Computed values

r²SCAN predicts that AuAgPd<sub>2</sub> (I4/mmm, #139) has a density of 13.37 g/cm³, an energy above competing phases of 11 meV/atom, a cohesive energy of 3.72 eV/atom and a states at Fermi level of 0.43 per eV per atom.
r²SCAN+rVV10 predicts that ZrNaS<sub>2</sub> (R-3m, #166) has a density of 3.79 g/cm³, an energy above competing phases of 10 meV/atom, a cohesive energy of 5.08 eV/atom and a states at Fermi level of 0.36 per eV per atom.
r²SCAN predicts that Lu<sub>2</sub>Ba<sub>3</sub>O<sub>5</sub>Te (P4/mmm, #123) has a density of 7.18 g/cm³, an energy above competing phases of -5 meV/atom and a cohesive energy of 6.03 eV/atom.
r²SCAN+rVV10 predicts that CaInN (Cmcm) has a density of 5.30 g/cm³, an energy above competing phases of -62 meV/atom, a cohesive energy of 4.02 eV/atom and a states at Fermi level of 0.04 per eV per atom.
r²SCAN predicts that NaAl2Ge (Cmcm) has a density of 3.15 g/cm³, an energy above competing phases of 88 meV/atom, a cohesive energy of 3.14 eV/atom and a states at Fermi level of 0.22 per eV per atom.
r²SCAN predicts that Ag<sub>3</sub>BrCl<sub>2</sub> (P-3m1, #164) has a density of 5.90 g/cm³, an energy above competing phases of 2 meV/atom and a cohesive energy of 2.67 eV/atom.
r²SCAN+rVV10 gives ZnCaAsF (P4/nmm, #129) a density of 4.85 g/cm³, an energy above competing phases of 22 meV/atom and a cohesive energy of 4.05 eV/atom.
r²SCAN+rVV10 predicts that InSbP<sub>4</sub>O<sub>14</sub> (Pna2<sub>1</sub>, #33) has a density of 3.85 g/cm³, an energy above competing phases of -3 meV/atom and a cohesive energy of 5.18 eV/atom.
r²SCAN gives TlSe-type thallium indium ditelluride a density of 6.99 g/cm³, an energy above competing phases of -75 meV/atom and a cohesive energy of 2.75 eV/atom.
r²SCAN gives TlSe-type thallium indium disulfide (I4/mcm, #140) a density of 6.09 g/cm³, an energy above competing phases of 18 meV/atom and a cohesive energy of 3.28 eV/atom.
GGA-PBE gives PdMgLi (Pnma, #62) a density of 4.68 g/cm³, an energy above competing phases of 10 meV/atom, a cohesive energy of 2.76 eV/atom and a states at Fermi level of 0.37 per eV per atom.
r²SCAN gives CaMg2Ag2Ge3 (P-4m2) a density of 5.23 g/cm³, a cohesive energy of 3.16 eV/atom and a states at Fermi level of 0.31 per eV per atom.
r²SCAN gives BeC<sub>2</sub>N<sub>2</sub> (P-43m, #215) a density of 1.34 g/cm³, an energy above competing phases of 342 meV/atom and a cohesive energy of 5.86 eV/atom.
r²SCAN+rVV10 predicts that NiSrSi (Pnma, #62) has a density of 4.46 g/cm³, an energy above competing phases of 18 meV/atom, a cohesive energy of 4.43 eV/atom and a states at Fermi level of 0.51 per eV per atom.
GGA-PBEsol gives Al<sub>7</sub>Sc (Fm-3m, #225) a density of 2.90 g/cm³ and a states at Fermi level of 0.52 per eV per atom.
r²SCAN predicts that Lu<sub>2</sub>Li<sub>3</sub>Te<sub>4</sub> (R-3m, #166) has a density of 6.28 g/cm³, an energy above competing phases of 62 meV/atom, a cohesive energy of 3.78 eV/atom and a states at Fermi level of 0.31 per eV per atom.
r²SCAN predicts that InCd<sub>2</sub>Dy (P4/mmm, #123) has a density of 8.83 g/cm³, an energy above competing phases of 15 meV/atom and a states at Fermi level of 0.63 per eV per atom.
r²SCAN predicts that BeLiN (P2<sub>1</sub>/c, #14) has a density of 1.97 g/cm³, an energy above competing phases of -84 meV/atom and a cohesive energy of 4.39 eV/atom.
r²SCAN+U gives CrCs<sub>2</sub>Cl<sub>6</sub> (Fm-3m, #225) a density of 3.25 g/cm³ and an energy above competing phases of 59 meV/atom.
GGA-PBEsol gives TiPd<sub>2</sub>Te<sub>2</sub> (I-42d, #122) a density of 7.53 g/cm³.
r²SCAN predicts that Rh<sub>2</sub>Ni<sub>2</sub>LaGe (Cmmm, #65) has a density of 9.36 g/cm³, an energy above competing phases of 30 meV/atom, a cohesive energy of 5.26 eV/atom and a states at Fermi level of 0.58 per eV per atom.
r²SCAN gives LaBeSi (P-6m2) a density of 4.77 g/cm³ and a states at Fermi level of 0.35 per eV per atom.
r²SCANh gives ZnLa<sub>3</sub> (Pm-3m, #221) a density of 6.51 g/cm³.
r²SCAN gives sodium hexafluorohafnate (P-31m, #162) a density of 4.56 g/cm³, an energy above competing phases of 11 meV/atom and a cohesive energy of 5.18 eV/atom.